Computed values

- Sc2ZrN2 [No. 166], neutral V_N: r²SCAN+rVV10 change in net magnetic moment per vacancy 1.63 μB
- TiV2C2 [Immm], neutral C vacancy: r2SCAN meta-GGA change in net magnetic moment per vacancy 0.00 μB
- Mg2NiIr2Si [No. 63], neutral V_Mg: r2SCAN meta-GGA change in net magnetic moment per vacancy 0.00 μB
- HfTi2N2 [No. 71], neutral V_N: r2SCAN meta-GGA change in net magnetic moment per vacancy 0.00 μB